First-principles data

Formula, Case, Functional, Remark, Result
"loss of one H atom from adsorbed CH₂CHCHCH to the Rh(100) surface, leaving CH₂CHCCH* and H*", -, RPBE//rev-vdW-DF2, -, "ETS − EIS, with the adsorbed reactant as initial state 0.38 eV"
reaction Ir(MeCp)(chd)* → Ir(chd)* + (MeCp)* on Ir(211) precovered with 1.6 (MeCp) per nm², "1.82 nm² cell, chd: 1,3-cyclohexadiene", RPBE//rev-vdW-DF2, "an adsorbate's ring lies on the surface, and has nearly left its metal; the reactant is unbound in this method, so this means little; the top lies below the separated reactants or products", "ETS − EIS, with the adsorbed reactant as initial state -0.49 eV"
"SiHOCH(CH₃)₂(ads) → CH₃CH(CH₃)O(ads) + SiH(ads) on C54-TiSi₂(131), Si/Ti-terminated, Miller indices referred to axes a < b < c", -, rev-vdW-DF2, this method missed its lab check, "ETS − EIS, with the adsorbed reactant as initial state 0.09 eV"
the reaction SiH3Cl* → SiH2Cl* + H* on Si-terminated CoSi2(111) precovered with 2.7 Me-amd per nm², "1.49 nm² cell, Me-amd: N,N'-dimethylacetamidinate", rev-vdW-DF2, this method missed its lab check on clean surfaces' barriers; the layer has a lower arrangement that the search missed; DFT didn't follow the whole path, "ETS − EIS, with the adsorbed reactant as initial state 0.30 eV"
the reaction Ru(CH2CHCHCH2)(PhEt)* → Ru(CH2CHCHCH2)* + PhEt* on Ru(0001) precovered with 7.5 O per nm², "1.59 nm² cell, PhEt: ethylbenzene", optB88-vdW//rev-vdW-DF2, "the same calculation in rev-vdW-DF2 missed its lab check on clean surfaces' barriers; an adsorbate's ring lies on the surface, and has nearly left its metal; an adsorbed state may be short-lived; the saddle is mainly another motion than the bond's breaking", "ETS − EIS, with the adsorbed reactant as initial state 0.07 eV"
reaction MoH2Cp2* → MoHCp2* + H* on Mo(110) precovered with 6.8 O per nm², 1.75 nm² cell, optB88-vdW//rev-vdW-DF2, "the same calculation in rev-vdW-DF2 missed its lab check on clean surfaces' barriers; an adsorbate's ring lies on the surface, and has nearly left its metal", "ETS − EIS, with the adsorbed reactant as initial state 0.14 eV"
bond-breaking step CH₂CH* → CH₂* + CH* on the Mo/Si-terminated (110) slab of tetragonal MoSi₂, -, RPBE//rev-vdW-DF2, -, "ETS − EIS, with the adsorbed reactant as initial state 1.00 eV"
"cleavage of hydrogen from surface-bound CH₂CHNCH, with CHCHNCH and H both staying adsorbed, on NiAl(100) terminated by aluminum", -, optB88-vdW//rev-vdW-DF2, the same calculation in rev-vdW-DF2 missed its lab check, "ETS − EIS, with the adsorbed reactant as initial state 0.75 eV"
the reaction CH3C(O)CHCCH2* → CH2CCHC(CH2)O* + H* on Al/Ru-terminated RuAl(110), -, RPBE//rev-vdW-DF2, -, "ETS − EIS, with the adsorbed reactant as initial state 0.77 eV; ETS − E(gas-phase reactant) -0.97 eV"
reaction Al(N(CH₃)₂)3Cl* → Al(N(CH₃)₂)2Cl* + N(CH₃)₂* on Al-terminated D023-ZrAl₃(110), -, r²SCAN+rVV10//rev-vdW-DF2, the same calculation in rev-vdW-DF2 missed its lab check, "ETS − EIS, with the adsorbed reactant as initial state 0.41 eV"
surface reaction SiCl₃N(CH₃)₂(a) → N(CH₃)₂(a) + SiCl₃(a) on NiSi(010) terminated by both Ni and Si atoms (cell with b < a < c), -, RPBE//rev-vdW-DF2, "a lower path, on which other bonds change too, may exist; only an estimate, as no saddle converged; the reactant is unbound in this method, so this means little", "ETS − EIS, with the adsorbed reactant as initial state 0.68 eV"